DFT results

* TlAl(CO3)2 [R-3]: DFT (r2SCAN) net magnetization 0.00 μ_B/atom
* Ga₁₂IrSc₄ [#229]: DFT (r2SCAN) net magnetization 0.00 μ_B/atom
* stannite SnBeCu₂Se₄ [#121]: DFT (r2SCAN) net magnetization 0.00 μ_B/atom
* Rh2Sn [Pnma]: DFT (r2SCAN) (remark: the magnetic order is undecided) net magnetization 0.11 μ_B/atom
* MnSrO₃ [#221]: r2SCAN+U net magnetization 0.00 μ_B/atom
* NaH [Fm-3m]: r2SCAN+rVV10 net magnetization 0.00 μ_B/atom
* TaZr₃Se₈ [#166]: r2SCAN+rVV10 net magnetization 0.00 μ_B/atom
* Al₃FeSr₂O₈ [#4]: DFT (r2SCAN) net magnetization 0.00 μ_B/atom
* CuCaO₂ [#65]: r2SCAN+U net magnetization 0.00 μ_B/atom
* 6H-A phase of NiBa₃Sb₂O₉: DFT (r2SCAN) net magnetization 0.00 μ_B/atom
* VCu₂Ra₂F₁₂ [#2]: r2SCAN+U (remark: the magnetic order is undecided) net magnetization 0.06 μ_B/atom
* C₄H₂ON₃ClF₆ [#2]: r2SCAN+D4 net magnetization 0.00 μ_B/atom